Computed values

crystal, space group, case, theory, result
BaTaAu4Al4, P4mm, "neutral Au(Al) center (site 2 of 3), 30-atom cell", PBE, density of states within about 0.4 eV of the Fermi level 0.497 states/eV per atom
YSc7N8, C2/m, "O(N) center (site 3 of 4), 6.25% O", AM05, density of states within about 0.4 eV of the Fermi level 0.075 states/eV per atom
ZrCuSiAs, P4/nmm, under +2% of biaxial strain in the (001) plane (on the ordered crystal's own axes), PW91, density of states within about 0.4 eV of the Fermi level 0.205 states/eV per atom
V2AlC MAX phase, P63/mmc, "B substituting for C, 1 in 8", r2SCAN+D3(BJ)-ATM, density of states within about 0.4 eV of the Fermi level 0.512 states/eV per atom
4H-metallic silver, P63/mmc, "Pt(Ag) center (site 2 of 2), 25% Pt", LAK, density of states within about 0.4 eV of the Fermi level 0.344 states/eV per atom
alpha-titanium, -, "substitutional vanadium dopant, 1 in 36", r2SCAN, density of states within about 0.4 eV of the Fermi level 1.104 states/eV per atom
CuInAlO4, R3m, "neutral V(O) center (next to 1 Cu and 3 In), 28-atom cell", BLYP, density of states within about 0.4 eV of the Fermi level 0.301 states/eV per atom; spin polarisation near the Fermi level -49.44 %; net spin moment of the cell 3.925 μB; largest spin moment on one atom 0.639 μB
Zr2InC MAX phase, P63/mmc, -, LAK, density of states within about 0.4 eV of the Fermi level 0.276 states/eV per atom